First-principles data

Compound; Space group; System; Method; Remark; Result
wurtzite-type Al0.67Sc0.33N(0001) capacitor with Ti-terminated TiN(111) electrodes at zero bias; -; 8 cation planes thick, ordered alloy with zigzag chains of the rarer cation, rock-salt TiN strained to fit the film, abrupt single-domain model, with 1 N added for each outermost cation at its top interface, polarized away from the top interface; r²SCAN+rVV10; "not checked against measurements; the electrode is strained by up to 5.6%; an electrode reconstructed"; normalized out-of-plane polarization P/P_bulk in the middle of the film 98 %
gaseous AlCl2(PH3)⁺; -; singlet, cation of: dichloro(phosphine)aluminium; ωB97X-D3(BJ); -; "q_Hirshfeld(Al) 0.62 e; q_Hirshfeld per Cl atom -0.09 e; Hirshfeld charge of the phosphine ligand 0.56 e"
ferroelectric orthorhombic (Pca2_1) Hf0.5Zr0.5O2(001) sandwiched between short-circuited Si-terminated MoSi2(001) electrodes; -; 8 cation planes thick, ordered alloy, tetragonal MoSi2 strained to fit the film, abrupt single-domain model, polarization counted from cubic fluorite, polarized from bottom to top, with one O moved from the film's outermost layer into the electrode at the top interface, one per 53 Å², neutral cell; r²SCAN+rVV10; not checked against measurements; "d(vacancy–nearest Zr) after relaxation 1.87 Å; d(vacancy–nearest Si) after relaxation 2.66 Å; d(vacancy–nearest O) after relaxation 1.99 Å; d(vacancy–nearest Hf) after relaxation 2.27 Å; distance from the moved O to the nearest Si (after relaxation) 1.78 Å; distance from the moved O to the nearest Mo (after relaxation) 2.15 Å"
monoclinic HfO2; P21/c; interstitial H next to interstitial N, net spin 1 μB at charge -1 and 0 μB at charge -2, in a metastable form at charge -2; HSE06; "one charge is never the lowest (negative U); the same atoms are lower as another defect; the host also self-traps holes; such values missed their lab check"; full width at half maximum of the emission band at 0 K for hole capture at charge -2 0.53 eV
amorphous InGaZnO4 (cooled at 270 K/ps); -; "O atom (bonded to 2 Ga and 2 Zn; 3.96 Å from the defect) at an O vacancy holding one H (charge -1; as H on metal; the missing O was bonded to 2 In, 1 Ga and 1 Zn; nearest metals In at 1.9 Å, Ga at 1.9 Å, Zn at 2.0 Å, In at 2.7 Å and Ga at 3.6 Å)"; r2SCAN; "such values missed their lab check; a learned potential made the glass; it may ionize in a larger cell; metals trap two of the electrons, and in HSE06 such forms are almost never as stable as charge +1"; "¹⁷O QCC (C_Q) 2.81 MHz; η_Q 0.61"
Cr on W's site beside a vacancy of S in free-standing monolayer 2H-WS2; -; -; HSE06; "the spin is unsure; may be a broken-symmetry spin state; such sites, shapes and spins missed their lab check"; N_↑ − N_↓ (q = +1) 1 Bohr magnetons
decomposition of adsorbed Al(acac)(CH3CH(CH2)CH3)2 to adsorbed Al(CH3CH(CH2)CH3)2 and adsorbed acetylacetonate on the Al/Co-terminated (110) surface of CoAl; -; acac: acetylacetonate; r²SCAN+rVV10//rev-vdW-DF2; "this method puts whole depositions too far uphill; the slab's lower magnetic state isn't used"; energy change of the surface reaction, each species adsorbed on its own 0.02 eV
ZB InAs; -; Cr_In defect; DD-RSH-CAM; this method missed its lab check; "maximum stable charge state 0.00 e; lowest value of q among the stable charge states -1 e"
gas-phase dissociative ionization e⁻ + B(O)Me → BO⁺ + CH3 + 2 e⁻; -; -; ωB97M-V//ωB97X-D3(BJ); not checked against measurements; 0 K thermochemical threshold energy 17.99 eV
interstitial H in amorphous In-Ga oxide (In:Ga = 1:5); -; -; HSE06 (relaxed in HSE06); "a learned potential made the glass; not checked against measurements; some of its traps are shallow in r2SCAN, and may ionise in a larger cell"; σ[E(OH + 2 adjacent trapped e⁻) − E(hydride)] across sites for q = -1 0.30 eV
clean ruthenium (0001) surface; -; "reaction MoO2Cl2 → MoOCl2* + O* at a full inhibitor layer of 3-hexyne (bound by hexyne → C6H9* + ½ H2; 3.2 per nm²), less one molecule per cell,, 1.57 nm² supercell"; r²SCAN+rVV10; "not checked against measurements; from a constrained structure, not a true saddle"; "TS energy relative to separated reactants -1.25 eV; inhibitor-induced shift in transition-state energy (inhibited minus uninhibited surface, each at its best site) 1.81 eV"
reaction Al(CH3CH(CH2)CH3)3* → Al(CH3CH(CH2)CH3)2* + CH3CH(CH2)CH3* on Al-terminated Al3Ta(110); -; -; rev-vdW-DF2; this method puts whole depositions too far uphill; energy change of the surface reaction, each species adsorbed on its own -0.28 eV
ligand redistribution MoO2Br2(g) + SiH(CH3)3(g) → MoH(O)2Br(g) + SiBr(CH3)3(g); -; -; r²SCAN-D4//ωB97X-D3(BJ); not checked against measurements; ΔH_r(T = 298 K) 33.0 kJ mol⁻¹
reaction Ir(EtCp)(cod)* → Ir(EtCp)* + cod* on Ir(111) precovered with 5.0 O per nm²; -; 1.61 nm² cell, cod: 1,5-cyclooctadiene; RPBE//rev-vdW-DF2; "the barrier may be too high, as the path starts above the reactants' lowest state; any barrier to entering the layer is left out; DFT didn't follow the whole path"; apparent activation energy relative to the gas-phase reactant 2.70 eV
4H-SiC; -; Ni_i defect, 4H polytype, charge +2, spin 1, about C3v symmetry, nucleus: Si with 4 C at 1.87 to 1.93 Å, 3.78 Å from the atom with the most spin, mean of 3 alike; DD-PBE0 on HSE06 geometries; -; Voronoi spin population of the atom 0.012 electrons
gas-phase reaction TaCl4(OEt) → TaHCl4 + MeCHO; -; -; CCSD(T)//PBE0-D3(BJ); "not checked against measurements; the saddle lies below the separated products"; enthalpy of activation, ΔH‡, at T = 298 K for one step 186.2 kJ mol⁻¹
hydroxylated α-cristobalite SiO2(101) (4.9 OH/nm², single silanols); -; "etch step (*O)3TiF + HF(g) → (*O)2TiF2···*OH (HF adding across the Ti-O back bond; Ti in place of the reacting Si atom), 1.63 nm² surface cell"; RPBE//r²SCAN+rVV10; r2SCAN+rVV10 missed its lab check on barriers; "E(TS) − E(adsorbed reactants) 0.23 eV; barrier height relative to the separated reactants 0.31 eV; reverse barrier height 0.33 eV; largest energy rise from any state to a later one on the reaction profile (overall barrier) 0.31 eV"
clean NiAl(110) surface; -; "O atom (bonded to C, and to Al of the surface; one of 2 alike) of intact adsorbed Cr(CO)6, adsorption density 1.08 nm⁻²"; PBEsol ΔSCF on r²SCAN+rVV10 geometries; "not checked against measurements; at best metastable, as a reacted form is lower"; O 1s BE shift (after adding the work function of the surface without adsorbates, reference: O attached to C in Cr(CO)6 vapor) -3.32 eV
Cu(CN)(H2O)3(aq) + CN⁻ = Cu(CN)2(H2O)2⁻ + H2O; -; ligand, in any protonation state: cyanide; ωB97M-V/C-PCM//B3LYP-D4 with no outer waters; the same calculation in ωB97M-V/SMD missed its lab check; log10 of the complex formation constant at 25 °C 11.7
OH-covered Cu2O(100) (5.6 bridging OH per nm²), a model for native Cu oxide; -; "reaction [C5H7O2]* + HfCl4 → Cl* + [C5H7O2]HfCl3* at a full inhibitor layer of acetylacetone (enol) (bound by Hacac + OH* → C5H7O2* + H2O; 2.8 per nm²), in-plane cell area 1.43 nm², pressure of the gas 10 Pa"; transition-state theory on HSE06-D3(BJ)//r²SCAN+rVV10; "not checked against measurements; a product has no bond to the surface, and might desorb; from a constrained structure, not a true saddle; other bonds change too; the product can fall back, so it assumes a further step that takes 1 s; with estimated vibrations"; "log10 of net reaction events per site per second at 150 °C, disregarding competing reactions -1.1; log10 of net reaction events per site per second at 250 °C, disregarding competing reactions -2.0; log10 of net reaction events per site per second at 350 °C, disregarding competing reactions -3.6"
SiBr4(s); -; molecular crystal, space group P21/c, Z = 4 in the primitive cell; PBE0-D4//rev-vdW-DF2; the same calculation in rev-vdW-DF2 missed its lab check on differences between like compounds; "static sublimation energy without vibrational contributions 69.3 kJ mol⁻¹; heat of sublimation at 298 K 64.5 kJ mol⁻¹; dispersion component (D4) of the static energy of sublimation 78.1 kJ mol⁻¹"
H-terminated Si(001)-2×1 (except at the reaction site); -; "reaction Ga(C2H5)2* → GaH(C2H5)* + C2H4(g) (β-hydride elimination; the group's β H atom goes to the Ga atom that bore the alkyl) at the two atoms of one dimer (Si-Ga(C2H5)2 and Si-H), 2.36 nm² supercell"; r²SCAN+rVV10; the saddle covers only part of the step; zero-point correction to the activation barrier (from the start of the path) -0.13 eV
pristine α-MoO3(010); -; ligand transfer O* + MoF6 → O-MoF5* + F*, which hands F to a top Mo atom (originally bonded to 6 O), 1.29 nm² surface cell; transition-state theory on rev-vdW-DF2//r²SCAN+rVV10; "not checked against measurements; a higher saddle may lie on the way; a lower path may exist; the slab may be too thin"; "log10 of the reaction rate per free site (s⁻¹) from the gas at 1 Torr and 150 °C -10.3; log10 of the reaction rate per free site (s⁻¹) from the gas at 1 Torr and 250 °C -8.2; log10 of the reaction rate per free site (s⁻¹) from the gas at 1 Torr and 350 °C -6.7; log10 k_ads→TS (s⁻¹) at 150 °C, adsorbed state as reactant -1.4; log10 k_ads→TS (s⁻¹) at 250 °C, adsorbed state as reactant 1.0; log10 k_ads→TS (s⁻¹) at 350 °C, adsorbed state as reactant 2.7"
aqueous [WO3(C2H4NO2)(OH)]²⁻; -; "distorted octahedral, singlet, ligand bound by 1 amine N and 1 carboxyl O; ligand, in any protonation state: glycinate"; B3LYP-D4/C-PCM with no outer waters; -; "W–O(carboxyl) distance 2.256 Å; r(W–N_amine) 2.388 Å; shortest bond length from W to oxo 1.776 Å; longest bond length from W to oxo 1.795 Å; r(W-OH) 2.075 Å"
Σ3 (110) twist grain boundary in fluorite CoSi2; -; -; r2SCAN; -; "shortest cobalt-cobalt distance 2.46 Å; min. Co-Si interatomic distance, d_min 2.21 Å; shortest silicon-silicon distance 2.42 Å"
single Sb atom on suspended single-layer 1H-MoTe2 with one V_Te in the top face; -; landing site when arriving from above, periodic 62-atom sheet; r²SCAN+rVV10; -; "HOMO energy relative to the vacuum level on the atom's side -5.10 eV; ε_LUMO relative to E_vac on the atom's side -4.89 eV"
amorphous Si2N2O with 1.7 NH2, 3.4 OH and 3.4 NH per nm²; -; reaction O-H* + SiHCl3 → O-SiHCl2* + HCl, 1.18 nm² cell; optB88-vdW//r²SCAN+rVV10; "not checked against measurements; its edge-sharing tetrahedra may be unusually reactive; one patch of a glass that a learned potential made; the adsorbed by-product has given its proton to another atom; the slab has a lower form"; "final-state energy with products adsorbed, relative to reactants at infinite separation -1.41 eV; energy required to desorb the gaseous product 0.78 eV"
amorphous SiO2 on β-Ga2O3(010); -; "O atom (bonded to 3 Ga at 1.83 to 1.93 Å; 2.2 Å into the β-Ga2O3 from the interface) in a stack"; r²SCAN ΔSCF on HSE06 geometries; "atoms' shifts narrowly missed their lab check; one small model of the interface"; O 1s photoemission peak shift on the binding-energy scale, measured from the mean position inside the β-Ga2O3 0.00 eV
RhSi; Pnma; H_i defect; r2SCAN; not checked against measurements; "relative formation energy of H (most stable site = 0) under extreme Rh-rich conditions, at which a native defect forms at no energy cost 0.60 eV; relative formation energy of H (most stable site = 0) under extreme Si-rich conditions, at which a native defect forms at no energy cost 0.00 eV; formation energy relative to the most stable H site, at the midpoint of the chemical potential range 0.00 eV"
polar Pca2₁ Hf0.5Zr0.5O2 containing Er on 6.25% of cation sites together with compensating O-site vacancies on 1.56% of O sites; -; (001) thin film under -2% epitaxial strain, equal biaxial, one Hf15Zr15Er2O63 SQS supercell, single-domain, Cartesian 1 along the longest lattice vector of the polar cell, 3 along +P with fluorite as the zero of polarization; PBEsol; not checked against measurements; "piezoelectric coefficient e33 -0.77 C m⁻²; piezoelectric coefficient e31 -0.51 C m⁻²; piezoelectric coefficient e32 -1.57 C m⁻²; piezoelectric coefficient e15 0.02 C m⁻²; piezoelectric coefficient e24 0.84 C m⁻²"
normal Si–Si bond close to the interface between a nitrided SiO2 film and a (001)-oriented Si substrate; -; 1.2 Å into the Si from interface 1, total charge 0, reaction: Si-Si + HF → Si-F + H-Si; HSE06; "one path at one site in one model; not checked against measurements"; "forward activation energy 1.68 eV; reverse reaction barrier 1.81 eV; ΔE = E_final − E_initial -0.12 eV"
c-Ge (Fd-3m) at a substitutional Si doping level of 6.8×10²⁰ cm⁻³ (atomic fraction 1.56%); -; neutral dopants in a periodic supercell, undoped r2SCAN lattice parameters, without SOC, CBM taken at L; r2SCAN; not checked against measurements; "CBM-referenced Gamma-valley energy of the dopant-free host -0.062 eV; change with doping in the energy of the zone-centre valley relative to the conduction band edge 0.020 eV; undoped-host conduction valley offset from the CBM at 0.81 along Γ→X 0.346 eV; change from undoped to doped in the band-edge-referenced energy of the conduction valley 0.81 of the way from the zone centre to X -0.013 eV"